DFT results

Formula, Case, Theory, Remark, XPS chemical shift of Zn 2p3/2 from the substrate component [eV]
"hydroxylated wurtzite ZnO(0001), with 5.6 bridging OH per nm²", "surface Zn atom (bonded to 4 O; 1.2 Å below the adsorbate-free surface's top heavy atom) beside intact adsorbed H2S, coverage 0.92 per nm²", PBEsol ΔSCF on r2SCAN+rVV10 geometries, "its lab check passed, but had no case like this; the slab has an unscreened polarization field; the slab's own field lowers the top's lines by roughly 0.2 eV against the substrate's; at best metastable, as a reacted form is lower; a bond of the surface opens", -0.01